When Ga6InAlSb8 [F-43m, cubic] (+3% (110) biaxial strain) is calculated with PET-OMat-S (machine-learned potential), the energy relative to the unstrained cell is 15.33 meV/atom and the mean in-plane stress, positive in tension is 2.546 GPa.
We ran PET-OMat-S (machine-learned potential) on InNiPdCu [F-43m, cubic] and found that its formation energy is -0.2 eV/atom.
When NbZrHf2O8 [P-4m2, tetragonal] ((001) plane strained biaxially by +2.4%, remaining dimensions unchanged) is calculated with PET-OMat-S (machine-learned potential), the energy relative to the unstrained cell is 21.72 meV/atom and the mean in-plane stress, positive in tension is 12.31 GPa.
When a two-dimensional structure of MoSSe (under an in-plane biaxial strain of -2%) is calculated with DFT-r2SCAN, the ionization energy is 5.7 eV.